Simulation summary

crystal, space group, system, functional, remark, result
Li4AuCuSb2, R3m, +1% biaxial strain in the (0001) plane, optB88-vdW, -, "energy relative to the unstrained cell 1.371 meV/atom; mean in-plane stress, positive in tension 1.260 GPa"
SnGeS2, -, atomically thin sheet, DFT-LDA, doubtful, ionization energy 4.58 eV